First-principles data

Formula; Method; Remark; log10(k∞,max/s⁻¹) at 200 °C; log10(k∞,max/s⁻¹) at 300 °C; log10(k∞,max/s⁻¹) at 400 °C
the gas-phase reaction HfF(OH)3 → Hf(OH)3 + F; a collision-limit estimate on r²SCAN-D4//PBE0-D3(BJ); not checked against measurements; -56.2; -43.5; -34.7
gas-phase reaction Ge(CH2tBu)Cl3 → GeCl3 + CH2tBu; a collision-limit estimate on ωB97M-V//PBE0-D3(BJ); not checked against measurements; -14.9; -8.8; -4.4
gas-phase reaction Cd(NMe2)2 → Cd(NMe2) + NMe2; a collision-limit estimate on ωB97M(2)//PBE0-D3(BJ); not checked against measurements; -4.8; -0.5; 2.5
gas-phase reaction AlH3(NEtMe2) → AlH3 + NEtMe2; a collision-limit estimate on ωB97M(2)//PBE0-D3(BJ); not checked against measurements; 3.2; 5.7; 7.5
gas-phase reaction Lu(OH)3 → Lu(OH)2 + OH; a collision-limit estimate on PBE0-D3(BJ); not checked against measurements; -35.4; -26.2; -19.7
the gas-phase reaction ZrCl3(OSiH3) → ZrCl3 + OSiH3; a collision-limit estimate on ωB97M-V//PBE0-D3(BJ); not checked against measurements; -41.8; -31.2; -23.8
gas-phase reaction CoF → Co + F; a collision-limit estimate on PBE0-D3(BJ); not checked against measurements; -30.2; -22.3; -16.6
gas-phase reaction W(NtBu)2(NEt2)2 → W(NtBu)2(NEt2) + NEt2; a collision-limit estimate on ωB97M-V//PBE0-D3(BJ); not checked against measurements; -17.5; -10.8; -6.1